Simulation summary

Mg2Y3Au3Zn (Cm, #8), Y_Mg^{0} center, 27 atoms/cell | PBEsol (remark: doubtful: it relaxed to a cell whose proportions differ from the given one's by over 8%) | N(E) within ~0.4 eV of EF 0.714 states/eV per atom
Cs2RhF4Cl2(100) (I4/mmm, #139), 6.9 Å thick | HSE06 | maximum spin magnetic moment on a single atom 0.689 μB
MgScHf (P4/nmm), (100) surface, 11.1 Å film | PET-OMat-S (machine-learned potential) | E_surf 1.23 J/m^2
NiPt7Cu (Imm2) | PBEsol | average volume per atom 14.2 A^3/atom
Sc6Ru5Co (Immm, #71) | MACE-MPA-0 (machine-learned potential) | average volume per atom 16.4 A^3/atom
BaRh2In(10-10) (R-3m, #166), 8.0 Å thick | PBEsol | work function φ 3.41 eV
MnCoAlB2(010) (Amm2, #38), 8.7 Å thick | PBEsol | theoretical electronic band gap 0.00 eV
ordered Ga0.75Al0.25As (P3m1, #156), C_As center (site 1 of 4), on 1 of 16 sublattice sites | PET-OMat-S+D3(BJ) (machine-learned potential) | energy of substitution 2.33 eV